monoclinic B6As5Sb (Pm), Si dopant on a B site (site 6 of 6), 1-in-24 replacement by HSE06 (remark: doubtful: it includes the strain energy of another functional's geometry) => substitution energy 2.10 eV
tetragonal Cs2OsO2Cl4 (I4/mmm), (100) surface, thickness t = 3.6 Å by r2SCAN => electron affinity χ 3.88 eV
monoclinic Sr2Au6AgZn (C2/m), neutral Zn interstitial, relative to the pure elements, supercell of 30 atoms by r2SCAN => energy of formation -0.46 eV
HgAs2 (P-3m1), (10-11) surface, 13.9 Å film by sX-LDA => work function Φ 4.82 eV
bridgmanite (MgSiO3) (Pnma) by DD-PBE0 => calculated largest energy gap near the Fermi level 9.521 eV, calculated HOMO-LUMO energy gap ΔEHL 9.521 eV; vs observed: MgSiO3 (enstatite, Pbca): band gap = 8.8 eV (300 K, normal-incidence specular reflectance)
hexagonal GeSb4Te7 (P-3m1), Pt substituting for Sb (site 1 of 2), 1 in 16 by r²SCAN+rVV10 => total magnetic moment per cell 1 μ_B, maximum spin magnetic moment on a single atom 0.266 μ_B
In2Al3P4Sb (Cm), neutral P interstitial, 30-atom cell, from the pure elements by PBEsol => energy of formation 2.40 eV
tetragonal Nb2Sn (I4/mmm), (001) surface, thickness t = 9.1 Å by MVS (remark: doubtful) => work function Φ 3.34 eV
monoclinic Y6N5F (C2/m), (010) surface, thickness t = 10.3 Å by r²SCAN+SOC => density of states N(E) averaged over approximately EF ± 0.2 eV 0.200 states/eV per atom
monoclinic TaSnPtS6 (Cm), 2D slab, layer count 2 by r²SCAN+rVV10 => density of states N(E) averaged over approximately EF ± 0.2 eV 0.398 states/eV per atom
cubic MnAl (Pm-3m), Mo dopant on a Mn site, 1-in-16 replacement by PBEsol => density of states N(E) averaged over approximately EF ± 0.4 eV 0.926 states/eV per atom, spin polarization near the Fermi level -69.43 %, total magnetic moment per cell 29.92 μ_B, maximum spin magnetic moment on a single atom 2.175 μ_B
rhombohedral Pb4SnSSe4 (R3m), P dopant on a S site, 1-in-4 replacement by PET-OMAD-S (machine-learned potential) => substitution energy 1.21 eV
tetragonal Sc2Rh5B2Ge (P4/mbm), Zr dopant on a Sc site, 1-in-8 replacement by PBEsol => density of states N(E) averaged over approximately EF ± 0.4 eV 0.276 states/eV per atom
stannite Cu2HgGeS4, Co dopant on a Hg site, 1-in-4 replacement by r2SCAN => lattice parameter a 5.435 Å, cell length c 10.54 Å, average distance from the dopant site to its 4 nearest neighbors 2.344 Å, ΔV_atom/V_atom -2.241 %
orthorhombic Ba3Rh (Cmcm) by AM05 => density of states N(E) averaged over approximately EF ± 0.2 eV 0.806 states/eV per atom
Sc2Au3Ag, (110) film, about 12 Å thick by PBEsol => density of states N(E) averaged over approximately EF ± 0.2 eV 0.549 states/eV per atom